Simulation summary

Crystal, System, Method, Remark, Oxygen K-edge photoabsorption onset (defined by σ reaching 0.25 Mb) [eV], Spectral centroid Ec of the oxygen K-edge absorption in the range 528 to 548 eV [eV], Photon energy hν of the single maximum in the O K-edge photoabsorption cross-section [eV]
amorphous InGaZnO4, "O atom (of a hydroxyl; neighbours Ga at 1.90 Å (which has 4 O), In at 2.17 Å (5 O); H at 0.981 Å; 0.98 Å from the defect) at interstitial H (charge +1; as a hydroxyl; nearest metals Ga at 2.5 Å, Ga at 2.6 Å, In at 2.6 Å, Ga at 2.9 Å and Zn at 3.1 Å), 1 eV broadening, energy scale calibrated to ZnO's measured peak", r²SCAN with half a core hole, such values missed their lab check; a learned potential made the glass, 534.08, 540.01, 538.3